Computed values

According to r²SCAN, Bi$_3$TiSbO$_9$ (space group P2$_1$) has a 5s orbital population per Sb atom (occupied states) of 0.7, an occupied Sb 5s band centre relative to the VBM of -7.90 eV, a 5p orbital population per Sb atom (occupied states) of 1.0, an occupied Sb 5p band centre relative to the VBM of -4.74 eV, a 2p orbital population per O atom (occupied states) of 5.0 and an occupied O 2p band centre relative to the VBM of -2.38 eV.

At the r²SCAN level, LaScZnAl (space group F$\bar{4}$3m) shows a 3d orbital population per Zn atom (occupied states) of 10, an occupied Zn 3d band centre relative to E$_F$ of -7.18 eV, a 3p orbital population per Al atom (occupied states) of 2.5 and an occupied Al 3p band centre relative to E$_F$ of -1.71 eV.